compound & case & method & remark & result \\
\hline
pair of neutral K and As atoms in vacuum & lowest state found, E(AB) − E(A) − E(B) & scalar-relativistic r2SCAN & not checked against measurements & interaction energy (0.5 Å apart) 1186.1 eV; interaction energy (0.6 Å apart) 650.9 eV; interaction energy (0.7 Å apart) 392.1 eV; interaction energy (0.8 Å apart) 253.6 eV; interaction energy (0.9 Å apart) 168.4 eV; interaction energy (1 Å apart) 112.0 eV \\
an isolated pair of neutral Ag and Lu atoms & lowest electronic state found, relative to the separate atoms & scalar-relativistic PBE0 & not checked against measurements & interaction energy (0.9 Å apart) 380.5 eV; interaction energy (1 Å apart) 231.6 eV; interaction energy (1.1 Å apart) 144.7 eV; interaction energy (1.2 Å apart) 92.05 eV; interaction energy (1.3 Å apart) 59.19 eV; interaction energy (1.4 Å apart) 38.16 eV \\
pair of neutral V and Ga atoms in vacuum & lowest state found, E(AB) − E(A) − E(B) & scalar-relativistic PBE0 & not checked against measurements & interaction energy (0.25 Å apart) 7728.1 eV; interaction energy (0.3 Å apart) 5004.9 eV; interaction energy (0.35 Å apart) 3427.9 eV; interaction energy (0.4 Å apart) 2442.6 eV; interaction energy (0.45 Å apart) 1699.2 eV; interaction energy (0.5 Å apart) 1199.1 eV \\
pair of neutral Mo and Cd atoms in vacuum & lowest state found, E(AB) − E(A) − E(B) & scalar-relativistic ωB97M-V & not checked against measurements & interaction energy (1.4 Å apart) 43.90 eV; interaction energy (1.5 Å apart) 30.49 eV; interaction energy (1.6 Å apart) 21.07 eV; interaction energy (1.8 Å apart) 10.12 eV; interaction energy (2 Å apart) 4.647 eV; interaction energy (2.2 Å apart) 1.922 eV \\
an isolated pair of neutral Al and Cr atoms & lowest electronic state found, relative to the separate atoms & scalar-relativistic MP2 & not checked against measurements & interaction energy (1.1 Å apart) 40.58 eV; interaction energy (1.5 Å apart) 8.301 eV; interaction energy (1.6 Å apart) 6.095 eV; interaction energy (1.8 Å apart) 2.620 eV; interaction energy (2 Å apart) 0.643 eV; interaction energy (2.2 Å apart) -0.224 eV \\
pair of neutral Na and Lu atoms in vacuum & lowest state found, E(AB) − E(A) − E(B) & scalar-relativistic CCSD(T) & not checked against measurements & interaction energy (1.2 Å apart) 41.89 eV; interaction energy (1.3 Å apart) 28.89 eV; interaction energy (1.4 Å apart) 20.18 eV; interaction energy (1.5 Å apart) 14.16 eV; interaction energy (1.6 Å apart) 9.999 eV; interaction energy (1.8 Å apart) 5.275 eV \\
pair of neutral K and Ta atoms in vacuum & lowest state found, E(AB) − E(A) − E(B) & scalar-relativistic ωB97M-V & not checked against measurements; lacks spin-orbit coupling, which matters here & interaction energy (2.8 Å apart) -0.329 eV \\
pair of neutral O and Ar atoms in vacuum & lowest state found, E(AB) − E(A) − E(B) & scalar-relativistic CCSD(T) & not checked against measurements & interaction energy (0.8 Å apart) 74.00 eV; interaction energy (0.9 Å apart) 41.66 eV; interaction energy (1 Å apart) 23.63 eV; interaction energy (1.1 Å apart) 13.58 eV; interaction energy (1.2 Å apart) 8.017 eV; interaction energy (1.3 Å apart) 4.969 eV \\
pair of neutral Kr and Sn atoms in vacuum & lowest state found, E(AB) − E(A) − E(B) & scalar-relativistic PBE0 & not checked against measurements & interaction energy (0.3 Å apart) 10658.4 eV; interaction energy (0.35 Å apart) 7266.7 eV; interaction energy (0.4 Å apart) 5113.4 eV; interaction energy (0.45 Å apart) 3604.3 eV; interaction energy (0.5 Å apart) 2621.3 eV; interaction energy (0.6 Å apart) 1499.6 eV \\
an isolated pair of neutral S and Sc atoms & lowest electronic state found, relative to the separate atoms & scalar-relativistic ωB97M-V & not checked against measurements & interaction energy (0.45 Å apart) 1019.0 eV; interaction energy (0.5 Å apart) 766.3 eV; interaction energy (0.6 Å apart) 464.2 eV; interaction energy (0.7 Å apart) 301.1 eV; interaction energy (0.8 Å apart) 194.0 eV; interaction energy (0.9 Å apart) 121.2 eV \\
pair of neutral Ga and Bi atoms in vacuum & lowest state found, E(AB) − E(A) − E(B) & scalar-relativistic Hartree-Fock & not checked against measurements & interaction energy (0.8 Å apart) 575.7 eV; interaction energy (0.9 Å apart) 354.3 eV; interaction energy (1 Å apart) 219.4 eV \\
pair of neutral N and Bi atoms in vacuum & lowest state found, E(AB) − E(A) − E(B) & scalar-relativistic MP2 & not checked against measurements & interaction energy (0.3 Å apart) 3732.3 eV; interaction energy (0.35 Å apart) 2527.4 eV; interaction energy (0.4 Å apart) 1779.5 eV; interaction energy (0.45 Å apart) 1290.0 eV; interaction energy (0.5 Å apart) 953.2 eV; interaction energy (0.6 Å apart) 539.0 eV \\
isolated neutral Si–Si atom pair & lowest state found, E(AB) − E(A) − E(B) & scalar-relativistic Hartree-Fock & not checked against measurements & interaction energy (1.5 Å apart) 7.102 eV; interaction energy (1.6 Å apart) 4.122 eV; interaction energy (1.8 Å apart) 0.354 eV; interaction energy (2 Å apart) -1.306 eV \\
an isolated pair of neutral Ne and Zr atoms & lowest electronic state found, relative to the separate atoms & scalar-relativistic ωB97M-V & not checked against measurements & interaction energy (1.1 Å apart) 44.43 eV; interaction energy (1.2 Å apart) 29.68 eV; interaction energy (1.3 Å apart) 19.68 eV; interaction energy (1.4 Å apart) 12.96 eV; interaction energy (1.5 Å apart) 8.518 eV; interaction energy (1.6 Å apart) 5.631 eV \\
pair of neutral V and Zn atoms in vacuum & lowest state found, E(AB) − E(A) − E(B) & scalar-relativistic LDA & not checked against measurements & interaction energy (0.25 Å apart) 7508.4 eV; interaction energy (0.3 Å apart) 4847.5 eV; interaction energy (0.35 Å apart) 3307.6 eV; interaction energy (0.4 Å apart) 2357.6 eV; interaction energy (0.45 Å apart) 1653.6 eV; interaction energy (0.5 Å apart) 1161.1 eV \\
pair of neutral V and Br atoms in vacuum & lowest state found, E(AB) − E(A) − E(B) & scalar-relativistic ωB97M-V & not checked against measurements & interaction energy (0.25 Å apart) 8565.2 eV; interaction energy (0.3 Å apart) 5599.2 eV; interaction energy (0.35 Å apart) 3882.7 eV; interaction energy (0.4 Å apart) 2665.1 eV; interaction energy (0.45 Å apart) 1862.8 eV; interaction energy (0.5 Å apart) 1343.9 eV \\
pair of neutral Ni and Kr atoms in vacuum & lowest state found, E(AB) − E(A) − E(B) & scalar-relativistic PBE0 & not checked against measurements & interaction energy (0.6 Å apart) 902.4 eV; interaction energy (0.7 Å apart) 528.0 eV; interaction energy (0.8 Å apart) 299.1 eV; interaction energy (0.9 Å apart) 173.3 eV; interaction energy (1 Å apart) 104.4 eV; interaction energy (1.1 Å apart) 64.81 eV \\
pair of neutral Ca and Cs atoms in vacuum & lowest state found, E(AB) − E(A) − E(B) & scalar-relativistic LDA & not checked against measurements & interaction energy (1.2 Å apart) 91.64 eV; interaction energy (1.3 Å apart) 65.48 eV; interaction energy (1.4 Å apart) 47.23 eV; interaction energy (1.5 Å apart) 33.91 eV; interaction energy (1.6 Å apart) 24.58 eV; interaction energy (1.8 Å apart) 13.01 eV \\
pair of neutral As and Cs atoms in vacuum & lowest state found, E(AB) − E(A) − E(B) & scalar-relativistic Hartree-Fock & not checked against measurements & interaction energy (0.7 Å apart) 892.2 eV; interaction energy (0.8 Å apart) 545.2 eV; interaction energy (0.9 Å apart) 341.3 eV; interaction energy (1 Å apart) 223.0 eV; interaction energy (1.1 Å apart) 151.0 eV; interaction energy (1.2 Å apart) 104.4 eV \\
an isolated pair of neutral Ti and Cd atoms & lowest electronic state found, relative to the separate atoms & scalar-relativistic ωB97M-V & not checked against measurements & interaction energy (0.3 Å apart) 7057.4 eV; interaction energy (0.35 Å apart) 4748.3 eV; interaction energy (0.4 Å apart) 3325.1 eV; interaction energy (0.45 Å apart) 2400.7 eV; interaction energy (0.5 Å apart) 1782.1 eV; interaction energy (0.6 Å apart) 1013.9 eV \\
pair of neutral Ar and Y atoms in vacuum & lowest state found, E(AB) − E(A) − E(B) & scalar-relativistic ωB97M-V & not checked against measurements & interaction energy (1.2 Å apart) 66.06 eV; interaction energy (1.3 Å apart) 46.04 eV; interaction energy (1.4 Å apart) 32.41 eV; interaction energy (1.5 Å apart) 22.92 eV; interaction energy (1.6 Å apart) 16.20 eV; interaction energy (1.8 Å apart) 8.020 eV \\
pair of neutral O and Ag atoms in vacuum & lowest state found, E(AB) − E(A) − E(B) & scalar-relativistic LDA & not checked against measurements & interaction energy (1.1 Å apart) 27.54 eV; interaction energy (1.2 Å apart) 15.11 eV; interaction energy (1.3 Å apart) 7.389 eV; interaction energy (1.4 Å apart) 2.660 eV; interaction energy (1.5 Å apart) -0.163 eV; interaction energy (1.6 Å apart) -1.777 eV \\
pair of neutral P and Sr atoms in vacuum & lowest state found, E(AB) − E(A) − E(B) & scalar-relativistic r2SCAN & not checked against measurements & interaction energy (1.8 Å apart) 3.758 eV; interaction energy (2 Å apart) 0.640 eV; interaction energy (2.2 Å apart) -0.779 eV; interaction energy (2.4 Å apart) -1.350 eV \\
pair of neutral S and Ag atoms in vacuum & lowest state found, E(AB) − E(A) − E(B) & scalar-relativistic Hartree-Fock & not checked against measurements & interaction energy (0.25 Å apart) 8066.0 eV; interaction energy (0.3 Å apart) 5366.4 eV; interaction energy (0.35 Å apart) 3724.3 eV; interaction energy (0.4 Å apart) 2603.3 eV; interaction energy (0.45 Å apart) 1867.8 eV; interaction energy (0.5 Å apart) 1377.3 eV \\